Rh4Al (space group I4/m), (110) surface, 4.2 Å film / DFT-PBEsol / theoretical band gap: 0.00 eV
RbK2Bi (space group P-6m2) / HISS+SOC (remark: doubtful: the gap is so narrow that the bands may be crossed or inverted) / theoretical band gap: 0.11 eV
In2NZr6 (space group Fm-3m, #225) / DFT-HSE06 / theoretical band gap: 0.00 eV
AlAs2Ga3Sb2 (010) surface (space group Cm, #8), 8.4 Å film / DFT-HSE06 / theoretical band gap: 1.45 eV
CdHg4S2Se3 (space group I-4m2), (100) surface, 4.3 Å film / DFT-HSE06 / theoretical band gap: 2.03 eV
Ba3LaO4 (010) surface (space group Pmn21, #31), 7.6 Å film / DFT-HSE06 / theoretical band gap: 0.00 eV
Zr2Al3 (space group P4/m) / HSE12s / theoretical band gap: 0.00 eV
Ca4Ir (001) surface (space group I41/amd, #141), 6.1 Å film / r2SCAN+SOC / theoretical band gap: 0.00 eV
Ba2IrO6Sr (space group C2/m, #12) / sX-LDA / theoretical band gap: 1.43 eV
C4MoTi3 (100) surface (space group I4/mmm, #139), 6.4 Å film / DFT-PBEsol / theoretical band gap: 0.00 eV
BeP2 (001) surface (space group P21/c, #14), 10.3 Å film / HSE12s / theoretical band gap: 0.75 eV
Be2MgTe3 (010) surface (space group Cc, #9), 12.6 Å film / HISS / theoretical band gap: 3.11 eV
Ag2HgSe3SiTe (space group Cm, #8) / DFT-HSE06 / theoretical band gap: 0.78 eV
HgPoSe2 (space group C2/m, #12), free-standing 2D crystal, 1 layer / r2SCAN+D3(BJ) / theoretical band gap: 1.93 eV
LaYSn2Sb2O12 (space group P31m) / DFT-HSE06 / theoretical band gap: 3.58 eV
ScHf5C6 (space group C2/m), (010) surface, 14.7 Å film / r2SCAN+SOC / theoretical band gap: 0.00 eV
Cu4Fe3GaS8 (space group C2, #5) / DFT-r2SCAN (remark: not the ground state) / theoretical band gap: 0.00 eV
Fe3Sc2Si (10-10) surface (space group P63/mmc, #194), 4.2 Å film / DFT-HSE06 / theoretical band gap: 0.00 eV
Al8As2Bi2NPSb2 (space group Pm, #6) / DFT-HSE06 (remark: doubtful: the cells may differ in a second way, such as a distortion that only some of them made, so their differences needn't come from the stated change) / theoretical band gap: 0.43 eV
Ba3PdPt2Mn3Ga3 (space group Cm) / HSE12s / theoretical band gap: 0.00 eV
CeClTe, slab model of the (001) surface, about 8 Å thick / DFT-HSE06 (remark: doubtful) / theoretical band gap: 1.72 eV
Cl2I2In2RbTl (space group P2/m, #10) / mBEEF / theoretical band gap: 2.65 eV
MgSnO2 (space group Pmm2) / DFT-HSE06 / theoretical band gap: 1.79 eV
CaLaCo4Ge4 (space group P4/mmm), (101) surface, 14.8 Å film / DFT (LDA) / theoretical band gap: 0.00 eV
C5Ta3V2 (100) surface (space group C2/m, #12), 8.9 Å film / r2SCAN+SOC / theoretical band gap: 0.00 eV
AsCdSbSi (space group I212121, #24) / DFT-r2SCAN / theoretical band gap: 0.49 eV
Cu2LuO4 (space group I41/a, #88) / DFT-HSE06 / theoretical band gap: 0.00 eV
Ag5F4S (110) surface (space group I4/m, #87), 11.0 Å film / vdW-DF-cx / theoretical band gap: 0.00 eV
Sb6Y5Zr (010) surface (space group C2/m, #12), 19.3 Å film / HSEsol / theoretical band gap: 0.00 eV
CsCdTlCl6 (space group P312) / SCAN+rVV10 / theoretical band gap: 2.85 eV
AlCuO2 (space group Cmcm, #63) / DFT-HSE06 / theoretical band gap: 3.50 eV
GaSiZr4 (101) surface (space group P4/mcc, #124), 8.3 Å film / DFT-HSE06 / theoretical band gap: 0.00 eV